Computed values

1. SrIrGa$_{3}$Al (Pmma): DFT (r2SCAN) ε$_{2}$ at 3 eV excluding the intraband (Drude) term 16, ε$_{2}$ at 5 eV excluding the intraband (Drude) term 8.5
2. Fe$_{2}$ZrAl (Fm$\bar{3}$m): DFT (r2SCAN) ε$_{2}$ at 0.5 eV excluding the intraband (Drude) term 65, ε$_{2}$ at 0.75 eV excluding the intraband (Drude) term 42, ε$_{2}$ at 1 eV excluding the intraband (Drude) term 38, ε$_{2}$ at 1.25 eV excluding the intraband (Drude) term 33, ε$_{2}$ at 1.5 eV excluding the intraband (Drude) term 21, ε$_{2}$ at 2 eV excluding the intraband (Drude) term 15